ω-Fe [P6/mmm] by r2SCAN meta-GGA => 3d-projected electron count per Fe site in the occupied bands 6.7, centroid of the occupied Fe 3d PDOS (EF = 0) -2.80 eV
Ti8Nb [I4/mmm, tetragonal] by r2SCAN meta-GGA => 3d-projected electron count per Ti site in the occupied bands 2.9, centroid of the occupied Ti 3d PDOS (EF = 0) -1.25 eV, 4d-projected electron count per Nb site in the occupied bands 4.6, centroid of the occupied Nb 4d PDOS (EF = 0) -1.68 eV
Ba3In11 [Immm, orthorhombic] by r2SCAN meta-GGA => 5p-projected electron count per Ba site in the occupied bands 5.9, centroid of the occupied Ba 5p PDOS (EF = 0) -13.99 eV, 5s-projected electron count per In site in the occupied bands 1.2, centroid of the occupied In 5s PDOS (EF = 0) -5.31 eV, 5p-projected electron count per In site in the occupied bands 2.2, centroid of the occupied In 5p PDOS (EF = 0) -2.71 eV
Ba2PtAgN [P4/mmm, tetragonal] by r²SCAN+rVV10 => 5p-projected electron count per Ba site in the occupied bands 5.9, centroid of the occupied Ba 5p PDOS (EF = 0) -14.05 eV, 5d-projected electron count per Pt site in the occupied bands 8.6, centroid of the occupied Pt 5d PDOS (EF = 0) -4.09 eV, 4d-projected electron count per Ag site in the occupied bands 9.9, centroid of the occupied Ag 4d PDOS (EF = 0) -5.17 eV
SrY2Si2S8 [Cc, monoclinic] by r2SCAN meta-GGA => 4d-projected electron count per Y site in the occupied bands 1.6, 3p-projected electron count per Si site in the occupied bands 2.2, 3p-projected electron count per S site in the occupied bands 4.8, centroid of the occupied S 3p PDOS (E_VBM = 0) -2.11 eV
(C4H4N2)(C6H2O2F4) [P-1, triclinic] by r²SCAN+rVV10 => 2p-projected electron count per N site in the occupied bands 3.2, centroid of the occupied N 2p PDOS (E_VBM = 0) -4.89 eV, 2p-projected electron count per F site in the occupied bands 5.2, centroid of the occupied F 2p PDOS (E_VBM = 0) -6.83 eV
LaRh6Si3Sb [P-6m2, hexagonal] by r2SCAN meta-GGA => 3p-projected electron count per Si site in the occupied bands 2.6, centroid of the occupied Si 3p PDOS (EF = 0) -4.13 eV, 5s-projected electron count per Sb site in the occupied bands 1.4, centroid of the occupied Sb 5s PDOS (EF = 0) -11.12 eV, 5p-projected electron count per Sb site in the occupied bands 3.1, centroid of the occupied Sb 5p PDOS (EF = 0) -5.27 eV
K2LiNp3S8 [P1] by r²SCAN+rVV10 => 3p-projected electron count per K site in the occupied bands 6.0, centroid of the occupied K 3p PDOS (E_VBM = 0) -13.31 eV, 6d-projected electron count per Np site in the occupied bands 2.4, 5f-projected electron count per Np site in the occupied bands 3.9, centroid of the occupied Np 5f PDOS (E_VBM = 0) -0.88 eV, 3p-projected electron count per S site in the occupied bands 4.6
TbCuS2 [P2_1/c, monoclinic] by r2SCAN meta-GGA => 5d-projected electron count per Tb site in the occupied bands 1.9, 3d-projected electron count per Cu site in the occupied bands 9.7, centroid of the occupied Cu 3d PDOS (E_VBM = 0) -2.14 eV, 3p-projected electron count per S site in the occupied bands 4.8, centroid of the occupied S 3p PDOS (E_VBM = 0) -3.38 eV
C17H12N2O [P-1, triclinic] by r²SCAN+rVV10 => 2p-projected electron count per N site in the occupied bands 3.5, centroid of the occupied N 2p PDOS (E_VBM = 0) -3.58 eV
Mg8PdCu2 [C2/m] by r2SCAN meta-GGA => 4d-projected electron count per Pd site in the occupied bands 9.7, centroid of the occupied Pd 4d PDOS (EF = 0) -3.28 eV, 3d-projected electron count per Cu site in the occupied bands 9.9, centroid of the occupied Cu 3d PDOS (EF = 0) -3.19 eV
La2Fe2Ge2N [C2/m] by r2SCAN meta-GGA => 5d-projected electron count per La site in the occupied bands 2.0, centroid of the occupied La 5d PDOS (EF = 0) -2.65 eV, 4f-projected electron count per La site in the occupied bands 0.2, centroid of the occupied La 4f PDOS (EF = 0) -1.94 eV, 3d-projected electron count per Fe site in the occupied bands 6.5, centroid of the occupied Fe 3d PDOS (EF = 0) -2.93 eV
La2ZrPt4Ge3 [P-4m2] by r2SCAN meta-GGA => 5d-projected electron count per La site in the occupied bands 2.1, centroid of the occupied La 5d PDOS (EF = 0) -2.59 eV, 4f-projected electron count per La site in the occupied bands 0.2, centroid of the occupied La 4f PDOS (EF = 0) -2.13 eV, 4d-projected electron count per Zr site in the occupied bands 3.0, centroid of the occupied Zr 4d PDOS (EF = 0) -2.67 eV
C15H8ClNO2 [P-1] by r²SCAN+rVV10 => 2p-projected electron count per N site in the occupied bands 3.0, centroid of the occupied N 2p PDOS (E_VBM = 0) -6.74 eV, 3p-projected electron count per Cl site in the occupied bands 5.1, centroid of the occupied Cl 3p PDOS (E_VBM = 0) -3.89 eV
Ba2Ag4Ga3Sn [P-4m2] by r2SCAN meta-GGA => 4p-projected electron count per Ga site in the occupied bands 2.6, centroid of the occupied Ga 4p PDOS (EF = 0) -2.20 eV, 5s-projected electron count per Sn site in the occupied bands 1.6, centroid of the occupied Sn 5s PDOS (EF = 0) -7.17 eV, 5p-projected electron count per Sn site in the occupied bands 3.1, centroid of the occupied Sn 5p PDOS (EF = 0) -2.40 eV
Ba3Zn3In8 [Immm, orthorhombic] by r2SCAN meta-GGA => 5p-projected electron count per In site in the occupied bands 2.5, centroid of the occupied In 5p PDOS (EF = 0) -2.56 eV
KScH2As2O8 [C2/c, monoclinic] by r2SCAN meta-GGA => 4s-projected electron count per As site in the occupied bands 0.5, centroid of the occupied As 4s PDOS (E_VBM = 0) -8.30 eV, 4p-projected electron count per As site in the occupied bands 1.2, centroid of the occupied As 4p PDOS (E_VBM = 0) -4.35 eV, 2p-projected electron count per O site in the occupied bands 5.0, centroid of the occupied O 2p PDOS (E_VBM = 0) -2.08 eV
AgMg2NpO6 [R3, rhombohedral] by r2SCAN meta-GGA => 2p-projected electron count per O site in the occupied bands 4.8, centroid of the occupied O 2p PDOS (E_VBM = 0) -2.99 eV
Na5MnO4 [Pmn2_1, orthorhombic] by r²SCAN+U => 3d-projected electron count per Mn site in the occupied bands 5.0, centroid of the occupied Mn 3d PDOS (E_VBM = 0) -3.13 eV, 2p-projected electron count per O site in the occupied bands 5.3, centroid of the occupied O 2p PDOS (E_VBM = 0) -2.26 eV
Ca2Cu(Te2O4F2)(TeO3)2 [P-1, triclinic] by r²SCAN+U => 2p-projected electron count per O site in the occupied bands 5.1, centroid of the occupied O 2p PDOS (E_VBM = 0) -2.40 eV, 2p-projected electron count per F site in the occupied bands 5.6, centroid of the occupied F 2p PDOS (E_VBM = 0) -3.17 eV
Sr2Ni2GeN [Immm, orthorhombic] by r2SCAN meta-GGA => 3d-projected electron count per Ni site in the occupied bands 8.8, centroid of the occupied Ni 3d PDOS (EF = 0) -2.20 eV, 4s-projected electron count per Ge site in the occupied bands 1.6, centroid of the occupied Ge 4s PDOS (EF = 0) -9.10 eV, 4p-projected electron count per Ge site in the occupied bands 3.7, centroid of the occupied Ge 4p PDOS (EF = 0) -2.90 eV
Fe4RhIr [C2/m, monoclinic] by r2SCAN meta-GGA => 3d-projected electron count per Fe site in the occupied bands 6.6, centroid of the occupied Fe 3d PDOS (EF = 0) -3.21 eV, 4d-projected electron count per Rh site in the occupied bands 8.4, centroid of the occupied Rh 4d PDOS (EF = 0) -3.14 eV, 5d-projected electron count per Ir site in the occupied bands 8.1, centroid of the occupied Ir 5d PDOS (EF = 0) -3.35 eV
BaUO2(PO4)F [P2_1/c, monoclinic] by r2SCAN meta-GGA => 5p-projected electron count per Ba site in the occupied bands 5.9, centroid of the occupied Ba 5p PDOS (E_VBM = 0) -10.05 eV, 6d-projected electron count per U site in the occupied bands 1.6, centroid of the occupied U 6d PDOS (E_VBM = 0) -3.48 eV, 5f-projected electron count per U site in the occupied bands 2.6, centroid of the occupied U 5f PDOS (E_VBM = 0) -1.78 eV
TlCeTeS [R3m, rhombohedral] by r²SCAN+rVV10 => 6s-projected electron count per Tl site in the occupied bands 1.9, centroid of the occupied Tl 6s PDOS (E_VBM = 0) -5.18 eV, 6p-projected electron count per Tl site in the occupied bands 1.0, 5d-projected electron count per Ce site in the occupied bands 1.8, 4f-projected electron count per Ce site in the occupied bands 1.2, centroid of the occupied Ce 4f PDOS (E_VBM = 0) -0.21 eV